Simulation summary

Compound	Space group	Case	Method	Remark	Association energy for (Sr$_{\mathrm{Hf}}$-Y$_{\mathrm{Hf}}$)$^{+}$ from Sr$_{\mathrm{Hf}}^{+}$ + Y$_{\mathrm{Hf}}^{0}$ (isolated defects minus complex) [eV]
polar orthorhombic HfO$_2$	Pca2$_1$	yttrium-strontium pair (Y$_{\mathrm{Hf}}$–Sr$_{\mathrm{Hf}}$)	HSE06	the host may rearrange around Sr_Hf–Y_Hf(+1); the host may rearrange around Sr_Hf(+1)	0.43